DFT results

Calculations on the (11-20) surface of Ba2AuN (No. 166) (14.0 Å thin film) with HSE06 yield an electron affinity of 1.9 eV.

With r2SCAN+rVV10, we obtain for the (11-20) surface of KNaTeBr6 (No. 149) (7.3 Å thin film) an electron affinity of 4.3 eV.

Calculations on a (100) film of YInGaN3 (around 11 Å in thickness, indices relative to the ordered structure's axes, outermost N exchanged for P) with PBEsol yield an electron affinity of 5.5 eV.

With HSE06, we obtain for the (1 0 0) surface of BeCd2SeTe2 (No. 119) (10.6 Å thin film) an electron affinity of 3.5 eV.

Calculations on the (1 1 0) surface of CdZnSSe (No. 31) (14.0 Å thin film) with PBEsol+D3(BJ) yield an electron affinity of 4.4 eV.

Calculations on a sheet of InGa5Te3Se3 with r2SCAN+D3(BJ)-ATM (remark: doubtful) yield an electron affinity of 3.5 eV.

With SOGGA, we obtain for a (110) film of ordered Rb0.2K0.8F (around 11 Å thick, {321} surface in the parent cubic setting, substitutional Tl on the outermost K sites) an electron affinity of 1.3 eV.

Calculations on a sheet of CdAlCl4 (No. 2) (2 layers thick) with r2SCAN+rVV10 yield an electron affinity of 3.3 eV.

Calculations on the (0 0 1) surface of K2CdSnS4 (No. 121) (10.1 Å thin film) with PBEsol yield an electron affinity of 5.5 eV.

Calculations on the (0 1 0) surface of HgZn2SSe2 (No. 44) (8.1 Å thin film) with MS1 yield an electron affinity of 4.1 eV.

With r²SCAN, we obtain for the (1 0 1) surface of alpha-TeO2 (12.2 Å thin film) an electron affinity of 3.3 eV.

Calculations on a sheet of InGa3TeSe3 (No. 8) (2 layers thick) with PBEsol+D3(BJ) (remark: doubtful) yield an electron affinity of 4.5 eV.

Calculations on the (1 0 1) surface of Ca3W2N6 (No. 139) (11.4 Å thin film) with PBEsol yield an electron affinity of 3.5 eV.

With HSE06, we obtain for the (010) surface of Cs2K2OsO4 (C2/m) (12.8 Å film) an electron affinity of 1.8 eV.

Calculations on the (1 0 0) surface of SrAu2SiSe4 (No. 23) (6.6 Å thin film) with r2SCAN+D4 yield an electron affinity of 3.2 eV.

With WC, we obtain for the (11-20) surface of LiN3 (No. 166) (6.5 Å thin film) an electron affinity of 2.3 eV.

With HSE06, we obtain for the (11-20) surface of HgZn4STe4 (No. 160) (8.5 Å thin film) an electron affinity of 3.5 eV.

With N12, we obtain for the (11-20) surface of PbGeTeO6 (No. 149) (7.7 Å thin film) an electron affinity of 4.5 eV.

With optB88-vdW, we obtain for a sheet of AsS2 (No. 5) (1L) an electron affinity of 3.6 eV.

With r2SCAN+D3(BJ), we obtain for a sheet of Ga2Te5 (No. 36) (2 layers thick) (remark: doubtful) an electron affinity of 4.1 eV.

Calculations on the (100) surface of Hf2N2O (C2/m) (4.4 Å film) with PBEsol yield an electron affinity of 3.3 eV.

With HSE06+D3(BJ), we obtain for a sheet of Te2Se (No. 186) (1L) (remark: doubtful) an electron affinity of 4.8 eV.

With LDA, we obtain for the (0 0 1) surface of BaCuAs (No. 198) (13.2 Å thin film) an electron affinity of 2.5 eV.

Calculations on a sheet of ordered As2S1.5Te1.5 (No. 8) (1L) with r2SCAN+D3(BJ) (remark: doubtful) yield an electron affinity of 5.1 eV.

Calculations on the (0 1 0) surface of Hg3S2Te (No. 9) (13.0 Å thin film) with HSE06 yield an electron affinity of 4.6 eV.

Calculations on the (1 0 0) surface of In2Ga2S5Se (No. 5) (13.9 Å thin film) with HSE06 (remark: doubtful: the cells may differ in a second way, such as a distortion that only some of them made, so their differences needn't come from the stated change) yield an electron affinity of 4.9 eV.

With LDA, we obtain for the (1 0 0) surface of Sr2Sb (No. 139) (4.9 Å thin film) an electron affinity of 2.3 eV.

With r²SCAN, we obtain for Br substituting for I in a sheet of NbO2I (12.5% Br) (remark: doubtful) an electron affinity of 4.9 eV.

With LDA, we obtain for the (1 1 0) surface of Mg2GeO4 (No. 55) (8.9 Å thin film) an electron affinity of 3.7 eV.

With LDA, we obtain for a sheet of InCrS3 an electron affinity of 5.2 eV.

With HSE06, we obtain for the (0 1 0) surface of CaLa2ZrO6 (No. 14) (12.0 Å thin film) an electron affinity of 1.6 eV.

With BEEF-vdW, we obtain for a (001) film of NaSbS2 (about 11 Å thick, with Ag for the outermost Na) an electron affinity of 4.8 eV.